compound	space group	system	method	remark	formation energy E_f of the most favorable swap defect between two different elements [eV]
Fe6Ga	R-3m	-	r2SCAN	-	0.05
WPt3	C2/m	elements: metals	r2SCAN	-	-0.04
SrMg2Ir	Cmcm	-	r2SCAN	-	1.37
Fe4Co5	I4/mmm	-	r2SCAN	-	0.10
full-Heusler Co2MnSn	-	elements: metals	r2SCAN	-	0.79
half-Heusler HfRhAs	F-43m	elements: metals	r2SCAN	another defect is cheaper	5.27
ZrRhGe	Pnma	elements: metals	r2SCAN	-	2.32
CaAl2Si2-type BaCd2As2	-	elements: metals	r²SCAN+rVV10	-	3.24
YSi2	P6/mmm	-	r2SCAN	another defect is cheaper	3.81
BaTe2	I4/mcm	elements: metals	r²SCAN+rVV10	-	3.44
L21 Co2TaSi	-	elements: metals	r2SCAN	-	0.58
AgMg2GaSe4	I-42m	-	r²SCAN+rVV10	-	0.44